Pd₆AuAg (P4/mmm)
functional: r²SCAN
electronic density of states near the Fermi level (within about 0.4 eV): 1.077 states/eV per atom

InGaS₂ (P6₃mc), nanosheet, 2 monolayers
functional: r²SCAN+D4
remark: doubtful
ionization energy: 6.6 eV

BaCaMnTe₃ (Cmcm), neutral Mn antisite on the Te site (6-fold site), 36-atom simulation cell, with respect to the elemental phases
functional: r²SCAN+rVV10
remark: not the ground state
formation enthalpy: 5.7 eV

ZrTiTe₃(010) slab (P2₁/m), 7.6 Å thick film
functional: HSE06
calculated lowest direct bandgap: 0.525 eV

Sc5Pd2Au (I4/mcm), Hf substituting for Sc (12-fold site), 1 in 20
functional: r²SCAN+SOC
remark: doubtful: it includes the strain energy of another functional's geometry
energy of substitution: 0.6 eV

Nb₃WMo₄ (P4/mmm), neutral vacancy on the Mo sublattice (14-fold site), 32-atom simulation cell, with respect to the elemental phases
functional: PBEsol
formation enthalpy: 3.8 eV

FeCo₄Ni (P3m1)
functional: HSE06
remark: doubtful: it includes the strain energy of another functional's geometry
heat of formation: 0.0 eV/atom

Hf₂N₂Se(100) slab (Immm), 5.3 Å thick film
functional: HLE16
WF: 4.9 eV

kotulskite (PdTe) (P63/mmc), (10-10) surface, 14.4 Å film
functional: PBEsol
WF: 4.8 eV

lead dioxide(110) slab (I4/m), 15.9 Å thick film
functional: PBEsol
surface formation energy: 0.4 J/m²

scandium nickel borocarbide(100) slab (I4/mmm), 8.4 Å thick film
functional: PBEsol
surface formation energy: 2.6 J/m²

dihafnium silicide (I4/mcm), substitutional Pb impurity at the Hf site, site fraction 1/16
functional: PBEsol
electronic density of states near the Fermi level (within about 0.4 eV): 0.487 states/eV per atom

Hf4NbN4 (I4/m)
functional: HSEsol
electronic density of states near the Fermi level (within about 0.2 eV): 0.244 states/eV per atom

ScNiGa₂ (Cmcm)
functional: PET-OMat-S (machine-learned potential)
compression modulus: 104 GPa

SrCuO2 (Cmcm), H substituting for O (3-fold site), 1 in 16
functional: r²SCAN
lattice constant a: 3.592 Å
b: 16.16 Å
length of lattice vector c: 3.913 Å
mean distance between the dopant and its 3 nearest neighbours: 1.779 Å
atomic volume change ΔΩ/Ω0: -0.430 %

Pb₃TeO₄I₂(010) slab (Amm2), 5.7 Å thick film
functional: r²SCAN
surface formation energy: 0.4 J/m²

Ga4Al2AsSb5 (P3m1), Sn substituting for Sb (site 3 of 5), 1 in 20
functional: HSE06
calculated energy of the lowest unoccupied state relative to the highest occupied state: 0.000 eV

Sr₃Zn₃Ga(110) slab (P-1), 8.4 Å thick film
functional: PBEsol
mean NN distance: 2.798 Å
slab thickness d between the centres of the outermost atoms: 7.946 Å
shortest interatomic distance d_min: 2.479 Å

SrMgAgSn₂(100) slab (I-4m2), 6.9 Å thick film
functional: BEEF-vdW
electronic density of states near the Fermi level (within about 0.2 eV): 0.456 states/eV per atom

CaMgTaN₃(001) slab (P2₁/m), 7.7 Å thick film
functional: r²SCAN
ionization energy: 5.0 eV

Ca2ZnCdAs2 (P2/m)
functional: r²SCAN
average electron effective mass: 0.32 m0

plutonium monotelluride(110) slab (Fm-3m), 6.5 Å thick film
functional: PBEsol+SOC
WF: 3.0 eV

W₂PtPd₃ (Pmm2)
functional: r²SCAN
heat of formation: -0.1 eV/atom

Hf₂Zr₂VS₁₀ (C2/m)
functional: HSE06+D3(BJ)
calculated largest gap near EF: 0.924 eV
calculated energy of the lowest unoccupied state relative to the highest occupied state: 0.924 eV
maximum local spin moment: 1.089 μB